{"compound": "Ti4CuGa5", "space_group": "P4/m", "system": "(110) surface, 4.4 Å film", "method": "DFT-PBEsol", "surface energy [J m-2]": 2.18}
{"compound": "2H-WTe2", "method": "rVV10", "computed widest gap in the density of states around EF [eV]": 0.799, "computed highest occupied to lowest unoccupied eigenvalue gap [eV]": 0.799, "experiment": "WTe2 (1T', 6-layer polytype): band gap 0.06 eV (quantum spin Hall monolayer on bilayer graphene/6H-SiC, scanning tunneling spectroscopy)"}
{"compound": "IrCaP", "space_group": "P2_13", "system": "(0 0 1)-oriented surface, 6.1 Å film", "method": "DFT-r2SCAN", "average nearest-neighbor distance ⟨dNN⟩ [Å]": 2.421, "distance between the top and bottom atomic planes of the slab [Å]": 5.184, "min. internuclear distance [Å]": 2.187}
{"compound": "SnTaSe2", "space_group": "P6_3/mmc", "system": "(11-20)-oriented surface, 5.1 Å film", "method": "rev-vdW-DF2", "density of electronic states g(E) within roughly 0.2 eV on either side of the Fermi level [states/eV per atom]": 0.550}
{"compound": "Zn2Ag2Ca", "space_group": "I4/mmm", "system": "Au substitutional on Ag, 1 in 10", "method": "DFT-PBEsol", "density of electronic states g(E) within roughly 0.4 eV on either side of the Fermi level [states/eV per atom]": 0.430}
{"compound": "ZrTa2NbN4", "space_group": "P-6m2", "system": "neutral H interstitial, 32-atom cell, from the pure elements", "method": "vdW-DF-cx", "remark": "doubtful: it includes the strain energy of another functional's geometry", "defect formation energy [eV]": 0.63}
{"compound": "NbLi5O5", "space_group": "C2/c", "system": "neutral Li-on-Nb antisite, 44-atom cell", "method": "DFT-r2SCAN", "total spin magnetic moment of the cell [μ_B]": 4, "highest spin magnetic moment among all atomic sites [μ_B]": 0.771}
{"compound": "Zn2Ni4La", "space_group": "I4/mmm", "system": "neutral La-on-Zn antisite, 28-atom cell", "method": "HISS", "density of electronic states g(E) within roughly 0.4 eV on either side of the Fermi level [states/eV per atom]": 0.354}
{"compound": "MgTiO3", "space_group": "P-1", "system": "(010) surface, 9.7 Å film", "method": "sX-LDA", "conduction band minimum below the vacuum level [eV]": 3.82}
{"compound": "CdMgLi2As2", "space_group": "P-4m2", "method": "DFT-PBEsol", "GH [GPa]": 34.84, "VRH Young's modulus [GPa]": 85.07, "C11 [GPa]": 99.54, "C12 [GPa]": 24.32, "C13 [GPa]": 29.32, "C33 [GPa]": 92.22}
{"compound": "Ni7PdFe4", "space_group": "P-1", "system": "neutral Fe vacancy defect (next to 3 Fe and 9 Ni), 24-atom cell, from the pure elements", "method": "DFT-HSE06", "remark": "doubtful: it includes the strain energy of another functional's geometry", "defect formation energy [eV]": 1.34}
{"compound": "Ba2TaNbO6", "space_group": "Fm-3m", "system": "Fe substituting for Ta, 1 in 4", "method": "SCAN+rVV10", "remark": "doubtful: it includes the strain energy of another functional's geometry", "ΔE_sub [eV]": 1.61}
{"compound": "SnCa2Te3", "space_group": "Immm", "method": "MACE-MPA-0 (machine-learned potential)", "B0 [GPa]": 37}
{"compound": "Ir4Ba3Ge16", "space_group": "Fmmm", "system": "Y substitutional on Ba (18-fold site), 1 in 6", "method": "DFT-r2SCAN", "lattice parameter along the a axis [Å]": 9.215, "cell parameter along the b axis [Å]": 9.219, "c [Å]": 22.44, "⟨d⟩ from the doped site to its 18 NNs [Å]": 3.460, "ΔV/V (per-atom volumes) [%]": -0.989}
{"compound": "Co3TaTi4", "space_group": "P4/mmm", "method": "DFT-PBEsol", "density of electronic states g(E) within roughly 0.4 eV on either side of the Fermi level [states/eV per atom]": 1.088}
{"compound": "NiSeO3", "space_group": "Pnma", "system": "(100) surface, 11.7 Å film", "method": "DFT-r2SCAN", "remark": "not the ground state", "total magnetic moment per atom [Bohr magnetons per atom]": 0.40}
{"compound": "NiAlTe2Br2", "space_group": "P-1", "method": "rev-vdW-DF2", "atomic volume [Å^3/atom]": 25.3}
{"compound": "La4SiGeBr4", "space_group": "P2/m", "method": "r²SCAN+D3(BJ)", "GH [GPa]": 15.23, "VRH Young's modulus [GPa]": 37.85, "ω_max(Γ) of the simulation cell [cm⁻¹]": 265.2, "ΔE_mix vs. R-3m La2SiBr2 and R-3m La2GeBr2 [meV per atom]": -0.051, "Hill-averaged Poisson ratio": 0.243}
{"compound": "Au5Rh3Ti", "space_group": "Imm2", "method": "PET-OMat-S (machine-learned potential)", "atomic volume [Å^3/atom]": 16.3}
{"compound": "SrPbTi6O14", "space_group": "Pm", "method": "MACE-MPA-0+D3(BJ) (machine-learned potential)", "GH [GPa]": 62.55, "VRH Young's modulus [GPa]": 162.2, "ω_max(Γ) of the simulation cell [cm⁻¹]": 809.0, "Hill-averaged Poisson ratio": 0.296, "longitudinal sound speed in the polycrystalline material [km/s]": 6.612, "transverse sound velocity vt of the polycrystalline aggregate [km/s]": 3.557}
{"compound": "LuFrO2", "space_group": "P6_3/mmc", "system": "neutral Fr vacancy defect, 32-atom cell", "method": "DD-r²SCANH", "remark": "doubtful: the cell's symmetry or starting geometry may have kept it from a lower structure", "computed widest gap in the density of states around EF [eV]": 4.287, "computed highest occupied to lowest unoccupied eigenvalue gap [eV]": 0.000, "total spin magnetic moment of the cell [μ_B]": 0.500, "highest spin magnetic moment among all atomic sites [μ_B]": 0.040}
{"compound": "Cu9Co4Ru", "space_group": "P-6m2", "system": "Ag substitutional on Cu (site 4 of 5), 11.1% Ag", "method": "HISS", "density of electronic states g(E) within roughly 0.4 eV on either side of the Fermi level [states/eV per atom]": 0.292, "spin polarization around the Fermi energy [%]": -16.74, "total spin magnetic moment of the cell [μ_B]": 8.952, "highest spin magnetic moment among all atomic sites [μ_B]": 1.963}
{"compound": "Ta5GaSi2", "space_group": "Fmmm", "system": "Cd substituting for Ga, 1 in 4", "method": "MACE-MPA-0 (machine-learned potential)", "ΔE_sub [eV]": 2.20}
{"compound": "Ru6TiSi5", "space_group": "Cmmm", "system": "(0 1 0)-oriented surface, 6.2 Å film", "method": "DFT-PBEsol", "density of electronic states g(E) within roughly 0.2 eV on either side of the Fermi level [states/eV per atom]": 0.533}
{"compound": "Cu8Y3PrP8", "space_group": "I4mm", "method": "DFT-PBEsol", "E_f [eV per atom]": -0.70}
{"compound": "MnBa2As2O8", "space_group": "P-1", "system": "neutral O vacancy defect (site 2 of 4), 26-atom cell, from the pure elements", "method": "r²SCAN+rVV10", "remark": "doubtful: it relaxed to a cell whose proportions differ from the given one's by over 8%", "defect formation energy [eV]": 2.63}
{"compound": "Ni8Ti", "space_group": "I4/mmm", "method": "EAM (force field)", "B0 [GPa]": 168}
{"compound": "In3GaSe3S", "system": "Zn substituting for Ga in a sheet, 1 in 4", "method": "DFT-r2SCAN", "lattice parameter along the a axis [Å]": 3.946, "cell parameter along the b axis [Å]": 6.832, "thickness d from the bottommost to the topmost atom [Å]": 5.238, "⟨d⟩ from the doped site to its 4 NNs [Å]": 2.517, "relative variation of the area per atom [%]": 0.902}
{"compound": "Bi2GaBa7O2", "space_group": "I4/mmm", "method": "SevenNet-0 (machine-learned potential)", "lowest optical phonon frequency at Γ (imaginary shown as negative) [cm⁻¹]": 22.37}
{"compound": "Ag2Li3Lu", "space_group": "C2/m", "method": "DFT-HSE06", "remark": "doubtful: the cell and its end members may not have kept one structure", "ΔE_mix vs. C2/m LuAg5 and C2/m LuLi5 [meV per atom]": -100.5}
{"compound": "HgNa2F4", "space_group": "C2/m", "system": "(0 1 0)-oriented surface, 6.8 Å film", "method": "DFT-r2SCAN", "conduction band minimum below the vacuum level [eV]": 3.94}
{"compound": "GaInSSe", "space_group": "C2/m", "system": "Pb substitutional on Ga, 1 in 6", "method": "r²SCAN+rVV10", "ΔE_sub [eV]": 0.89}